Calculated properties

Calculations on a shorted capacitor of polar (Pca21) HfO2 (001) between W(110) electrodes (8 cation planes thick, bcc W strained to fit the film, abrupt single-domain model, polarization counted from cubic fluorite, with 1 O removed for each outermost cation at its top interface) with r2SCAN+rVV10 (remark: not checked against measurements; such voltages were far off in lab checks, mostly with the wrong sign) yield a V_built-in (top-electrode minus bottom-electrode electron barrier, zero electric displacement) of -0.83 V. Calculations on magnesium at an interstitial site in wurtzite aluminum nitride (neutral defects, 1 × 10²⁰ cm⁻³, directionally averaged) with r2SCAN + T-matrix and Boltzmann transport (remark: this method missed its lab check) yield a κ_ph at room temperature for a 20 nm phonon-boundary scattering length of 22.9 W m⁻¹ K⁻¹, a κ_ph at room temperature for a 100 nm phonon-boundary scattering length of 41.1 W m⁻¹ K⁻¹ and a κ_ph at room temperature for a 1000 nm phonon-boundary scattering length of 67.6 W m⁻¹ K⁻¹. Calculations on one impact of a neutral 25 eV Kr atom on dimerized Si(100) (2×1) with a single F chemisorbed on every dimer atom (incident along the surface normal, aim point 0.1 Å from the topmost Si, trajectory 0.59 Å from F (1.5 Å above the top) and 0.10 Å from a top Si, T = 0 K, depth measured down from the topmost host atom (negative above)) with r2SCAN molecular dynamics (remark: one trajectory, not a mean) yield a nearest-neighbor distance d_NN of the projectile at 69.9 fs of 2.23 Å, a nearest-neighbor distance d_NN of the projectile at 180.5 fs of 3.08 Å, a nearest-neighbor distance d_NN of the projectile at 303.5 fs of 3.69 Å, a nearest-neighbor distance d_NN of the projectile at 411.5 fs of 3.25 Å and a nearest-neighbor distance d_NN of the projectile at 519.5 fs of 3.60 Å. With rev-vdW-DF2, we obtain for gaseous FeC4H9N2O2S in the saturated vapor over solid Fe2(StBu)2(NO)4 (molecular crystal, space group C2/m, 1 formula unit per primitive cell) (remark: this method missed its lab check on differences between like compounds; melting and decomposition are ignored; this method overstates metal-organics' vapor pressures, on average over tenfold; this functional's sublimation energies depend on the pseudopotentials) a mole fraction at the temperature giving a vapor pressure of 1 Torr of 2.9e-16. Calculations on an oxygen monovacancy adjacent to nitrogen substituting for oxygen in cubic yttrium(III) oxide (Ia-3) (charge 0, spin 1/2, about C1 symmetry, nucleus: N with 4 Y at 2.20 to 2.28 Å, part of the defect, 4.51 Å from the atom with the most spin) with r2SCAN on HSE06 geometries yield a ¹⁴N nuclear quadrupole coupling constant of -0.61 MHz and an atomic spin population (Voronoi partitioning) of 0.034 electrons. With LDA, we obtain for a bilayer of GaSe-type GaInS2 (S-In-Ga-S from the bottom) on ZrS2 in AbC AccA stacking (sites lettered from the bottom, anions in capitals, strained to a common lattice) (remark: not checked against measurements) an interlayer distance between facing atomic planes of 2.828 Å, an electrostatic potential offset between vacuum plateaus (top minus bottom) of 422.0 mV, an interlayer shear mode frequency in the rigid-layer approximation of 18.0 cm-1 and a layer-breathing phonon frequency with the layers treated as rigid of 37.6 cm-1. Calculations on one Ar atom in Sc2O3 glass (at rest in the lowest-energy site of one cell, centered 2.06 Å from the nearest atom of the pristine glass, shortest contact Ar–O 2.53 Å) with r2SCAN+rVV10 (remark: a learned potential made the glass; bonds of the glass change) yield a net charge on the Ar atom by Bader partitioning of -0.04 e, a largest shift in position of a host atom of 1.42 Å, a strain energy E_strain of the host glass of 1.22 eV and a residual strain energy after gas removal of 0.45 eV. Calculations on Zn_i at the 30° Al-core Shockley partial in cubic aluminum arsenide (F-43m) (Burgers vector 1/6⟨112⟩, line along ⟨110⟩, glide plane (111), core structure: glide set, with its core atoms paired along the line, one defect per 16.1 Å of line) with HSE06 on r2SCAN geometries (remark: the same calculation in r2SCAN missed its lab check in Si; includes the potential of a charged line, which depends on the cell) yield a binding energy to the dislocation (positive = attractive) at a Fermi level 0.86 eV above the VBM of 1.17 eV and a binding energy to the dislocation (positive = attractive) at a Fermi level 1.83 eV above the VBM of 1.06 eV. With r2SCAN+rVV10, we obtain for a 5-atom Bi cluster on Rh(111) (unreacted with the surface) (remark: this method missed its lab check; a larger cell may hold a lower, longer shape; the program warned about an electronic state; the slab's magnetism may be an artefact) a total energy difference, heaped or upright configuration minus flat-lying configuration of 3.15 eV. With DD-PBE0 on HSE06 geometries, we obtain for an oxygen monovacancy adjacent to tungsten substituting for hafnium in ordered Hf0.5Zr0.5O2 (Pc) (polar orthorhombic phase, Hf and Zr in alternate (001) planes, charge +3, spin 1/2, on the O site with 2 Hf and 2 Zr at a mean 2.19 Å, about C1 symmetry, nucleus: Zr with 7 O at 2.03 to 2.32 Å, 3.4 Å from the atom with the most spin) (remark: hardly checked against measurements for such a metal; the isotropic part is numerically unsure by about 3 MHz; the isotropic part lacks core polarization) an a_iso(⁹¹Zr) of -25.9 MHz. With r²SCAN, we obtain for an ordered alloy with In substituting for 1 of 16 Mo atoms in molybdenum (Im-3m) (Mo15In (Pm-3m), neutral cell, [100] uniaxial tension with lateral and shear stresses relaxed) a true stress σ at a tensile strain of 1% of 3.22 GPa, a true stress σ at a tensile strain of 2.5% of 7.69 GPa, a true stress σ at a tensile strain of 5% of 14.1 GPa, a true stress σ at a tensile strain of 7.5% of 19.2 GPa, a true stress σ at a tensile strain of 10% of 22.8 GPa and a true stress σ at a tensile strain of 11.2% of 23.5 GPa. With LC-ωPBE-D3(BJ)/SMD//B3LYP-D4, we obtain for cleavage of Si(SiH3)(OH)2-H at the Si-H bond by OH⁻ in the presence of N(CH3)4⁺ in aqueous solution, as a model of silicon (3 extra explicit H2O, [preassociated etchant] = 1 M, associative mechanism) (remark: this method missed its lab check; the change with temperature is unreliable) a log₁₀(k_TST/s⁻¹) per bond (80 °C, [preassociated etchant] = 1 M) of 6.1.